First-principles data

Formula	Space group	System	Functional	Result
wurtzite GaN	P63mc	Fe on Ga's site next to S on N's site, charge 0, spin 2, about Cs symmetry	DD-PBE0 on HSE06 geometries	total spin population on the Fe atoms 3.53 electrons; total spin population on the Ga atoms 0.09 electrons; total spin population on the N atoms 0.33 electrons; total spin population on the S atoms 0.06 electrons
cubic yttrium oxide	Ia-3	iron substituting for yttrium, charge 0, spin 5/2, on the Y site with 6 O at a mean 2.28 Å, about S6 symmetry	DD-PBE0 on HSE06 geometries	total spin population on the Fe atoms 4.34 electrons; total spin population on the O atoms 0.64 electrons; total spin population on the Y atoms 0.02 electrons
rutile germanium dioxide	-	iron substituting for germanium, charge 0, spin 1, about D2h symmetry	DD-PBE0 on HSE06 geometries	total spin population on the Fe atoms 1.93 electrons; total spin population on the Ge atoms 0.00 electrons; total spin population on the O atoms 0.07 electrons